Computed values

Calculations on hexagonal WSe2 (P63/mmc) (2H) with r2SCAN+rVV10 yield a Bader charge of Se (on the site beside 3 W) of -0.57 e and a Bader charge of W (on the site beside 6 Se) of 1.14 e.